DFT results

HSE06+BSE predicts that wolframite InNbO4 has a binding energy E_bind of the lowest momentum-direct exciton of 0.545 eV, an E_X (lowest bright state) of 4.457 eV and a real part of the complex refractive index at 589 nm with excitonic effects of 2.326.